DFT results

[rev-vdW-DF2] reaction Al(CH3CH(CH2)CH3)(Me-amd)* → Al(Me-amd)* + CH3CH(CH2)CH3* on Al-terminated θ-CuAl2(001), Me-amd: N,N'-dimethylacetamidinate (remark: this method missed its lab check): Ea from the adsorbed reactant = 0.73 eV
[RPBE//rev-vdW-DF2] NH3(ads) → NH2(ads) + H(ads) on Rh(111) at a N precoverage of 6.0 nm⁻², 1.01 nm² cell (remark: the layer has a lower arrangement that the search missed): Ea from the adsorbed reactant = 1.90 eV, ETS − E(gas-phase reactant) = 1.12 eV, ETS(covered) − ETS(clean), both relative to the gas phase = 0.19 eV
[r2SCAN+rVV10//rev-vdW-DF2] reaction Ru(acac)2(CO)2* → Ru(acac)(CO)2* + acac* on Ru/Si-terminated CsCl-type RuSi(110), acac: acetylacetonate (remark: the same calculation in rev-vdW-DF2 missed its lab check; DFT didn't follow the whole path): Ea from the adsorbed reactant = 0.64 eV, ETS − E(gas-phase reactant) = -0.56 eV
[rev-vdW-DF2] CH2C(O)CHC(C)O* → CH2C(O)CHCO* + C* on Ru(10-11) (remark: this method missed its lab check): Ea from the adsorbed reactant = 1.40 eV